formula; symmetry; system; theory; remark; result
YSiTe3; P-31m; sheet, 1 layer; optB88-vdW; doubtful: it includes the strain energy of another functional's geometry; formation energy -0.72 eV/atom
MgSbSe2I; C2/m; (100) surface, 13.2 Å film; hybrid DFT (HSE06); -; calculated band gap 1.55 eV
LiW15; R-3m; far pair; mBEEF; -; density of states within about 0.4 eV of the Fermi level 0.467 states/eV per atom
gold silver sulfide AuAg2S2; I4/mmm; sulfur-site selenium, 1 out of 10; r²SCAN-L; doubtful: it includes the strain energy of another functional's geometry; substitution energy 0.13 eV
NbRhPtCu intermetallic; I-4m2; -; hybrid DFT (HSE06); -; density of states within about 0.4 eV of the Fermi level 0.330 states/eV per atom
ScTaCo2Bi2 intermetallic; Pmn2_1; (100) surface plane, 6.4 Å slab; HISS+SOC; -; calculated smallest direct gap 0.514 eV
V3Al; Pm-3n; Ge substituting for Al, 25% Ge; DFT (PBEsol); -; "density of states within about 0.4 eV of the Fermi level 1.421 states/eV per atom; spin polarisation near the Fermi level -4.76 %; net spin moment of the cell 2.541 μB; largest spin moment on one atom 0.159 μB"
Ge3BiGaTe6; Cm; neutral Cu interstitial, 33-atom cell, from the pure elements; DFT (r2SCAN); doubtful: it includes the strain energy of another functional's geometry; formation energy 0.62 eV
ordered Ta3W0.5Mo0.5 (100); I4/mmm; 11.4 Å slab; r²SCAN+SOC; doubtful: it includes the strain energy of another functional's geometry; surface energy 2.74 J/m2
elemental iron; -; (0001) surface slab, thickness: approx. 8 Å; DFT (LDA); -; "density of states within about 0.2 eV of the Fermi level 1.614 states/eV per atom; spin polarisation near the Fermi level -0.58 %; largest spin moment on one atom 0.774 μB"
Zn2MgS2Se; Cm; neutral missing zinc atom (next to 2 S and 2 Se), supercell size: 36 atoms, reference: pure elements; hybrid DFT (HSE06); doubtful: it includes the strain energy of another functional's geometry; formation energy 4.83 eV
SrPdIn intermetallic; P-62m; -; PET-MAD-S 1.6 (machine-learned potential); -; formation energy -0.71 eV/atom
ordered Mg0.25Cd0.25Zn0.5O; Cmmm; oxygen-site nitrogen (next to 2 Cd, 2 Mg and 2 Zn), 1 out of 16; r²SCAN+D4; -; "calculated widest gap near the Fermi level 0.379 eV; calculated gap between filled and empty levels 0.245 eV"
CrCo8 intermetallic; I4/mmm; cobalt-site aluminum (next to 11 Co and 1 Cr), 1 out of 24; PBEsol+DMFT; -; "largest lasting moment of a d shell in the paramagnet 1.127 μB; largest instantaneous moment of a d shell 2.475 μB"
CsRbCa2Bi2; P4mm; -; DFT (r2SCAN); -; "elastic constant C44 5.13 GPa; Poisson's ratio (Hill average) 0.283; longitudinal speed of sound in a polycrystal 2.536 km/s; transverse speed of sound in a polycrystal 1.395 km/s; elastic Debye temperature 130.7 K"
Na2AgCl3; I4/mmm; (100) surface, 7.8 Å film; hybrid DFT (HSE06); -; calculated smallest direct gap 3.861 eV